formula; symmetry; system; functional; work function [eV]; lab value
CsCl-type MgSc (110) surface; -; 10.1 Å thick; DFT-LDA; 3.92; -
MgIn; -; (110) surface slab, approximately 9 Å thick, {100} in cubic notation, with cadmium replacing the outermost indium; DFT (PBEsol); 3.96; -
delta-AuSn; P63/mmc; (11-20) surface, 4.3 Å film; DFT (PBE); 4.06; -
TiGeSi (110) surface; F222, No. 22; 4.2 Å thick; DFT (PBEsol); 3.83; -
nickel monosilicide (001) surface; Pmmn, No. 59; 18.7 Å thick; r2SCAN meta-GGA; 4.66; NiSi (Pnma): work function = 4.84 eV
Au2CdHfSn2 (11-20) surface; R3m, No. 160; 6.9 Å thick; DFT (PBE); 4.36; -
YTaC2 (11-20) surface; R-3m, No. 166; 9.7 Å thick; RPBE; 3.01; -
TaCu (11-20) surface; R-3m, No. 166; 5.5 Å thick; DFT (PBEsol); 3.74; -
indium bismuthide; -; (100) surface slab, roughly 12 Å in thickness, outermost Bi sites occupied by As; DFT (PBE); 4.15; -
HfNbC2; P4/mmm; (110) surface, 9.1 Å film; r2SCAN meta-GGA; 3.48; -
Mg2Sb3; P-3m1; (11-20) surface, 9.6 Å film; DFT (PBE); 4.06; -
Pt3In5Ga; I-4m2; (100) surface, 4.5 Å film; AM05; 4.09; -